Computed values

Formula  Space group  Functional  EFG Vzz (As) [×10²¹ V/m²]  As quadrupolar asymmetry parameter ηQ  Size of the As NMR quadrupolar coupling CQ [MHz]  Highest nuclear quadrupole resonance frequency of arsenic [MHz]  EFG Vzz (Cl) [×10²¹ V/m²]  Cl quadrupolar asymmetry parameter ηQ
KCdAsCl6  P312, trigonal  r2SCAN+rVV10  0.123  0.00  0.926  0.463  11.1  0.90